Simulation summary

DFT-r2SCAN predicts that Rh self-diffusion along the coincidence interface of Rh(111) with Si-terminated 3C-SiC(111) (matched at 4:3 surface cells, rotated by 30°, SiC strained by 0.7% and 0.7%) (remark: this method missed its lab check; an idealized interface; may depend on the cell's width) has a rhodium vacancy migration barrier in the [-101] direction of 1.63 eV and a rhodium vacancy migration barrier in the [1-21] direction of 1.63 eV.

DFT-r2SCAN predicts that Rh self-diffusion in bulk fcc Rh (remark: this method missed its lab check) has a migration barrier of the Rh vacancy of 1.89 eV and a migration barrier of the Rh self-interstitial of 0.26 eV.